DFT results

r²SCAN run on Y2Rh5SnSi2 (No. 127) finished: L* = 74, a* = 2, b* (CIELAB color) = 7, C* value in CIELAB color space = 7
r²SCAN run on NpIn3 (No. 221) finished: L* = 86, a* = -1, b* (CIELAB color) = 5, C* value in CIELAB color space = 5